Computed values

## amorphous InGaZnO4 of low density (4.75 g/cm³), O atom (neighbours Zn at 1.82 Å (which has 3 O), In at 2.10 Å (5 O), In at 2.23 Å (5 O); 3.91 Å from the defect) at an O vacancy (charge 0; the missing O was bonded to 3 In and 1 Ga; nearest metals In at 2.0 Å, Ga at 2.0 Å, In at 2.2 Å, In at 2.5 Å and Zn at 3.5 Å), 1 eV broadening, energy scale calibrated to ZnO's measured peak
r2SCAN with a full core hole results
remark: such values missed their lab check; a learned potential made the glass
photon energy of the 5th of 5 absorption maxima at the oxygen K edge: 547.0 eV